formula, system, method, remark, activation barrier (from the adsorbed state) [eV], transition-state energy (relative to the separated reactants) [eV]
amorphous HfO2 with 6.7 OH per nm², "reaction O-H* + Hf(OiPr)4 → O-Hf(OiPr)3* + iPrOH (Hf(OiPr)4 = tetraisopropoxohafnium), 2.39 nm² cell", rev-vdW-DF2//r2SCAN+rVV10, r2SCAN+rVV10 missed its lab check on barriers; one patch of a glass that a learned potential made, 0.74, -2.12
a-WO3 with 4.1 OH/nm² (W native oxide model), "reaction C6H11* + H2O → C6H12O + H* at a full inhibitor layer of 3-hexyne (bound by hexyne + H* → C6H11*; 2.7 per nm²), surface cell area 1.46 nm²", HSE06-D3(BJ)//r2SCAN+rVV10, "r2SCAN+rVV10 missed its lab check on layers' densities and losses; an approximate top, which may be no true saddle; one patch of a glass that a learned potential made", 2.50, 2.18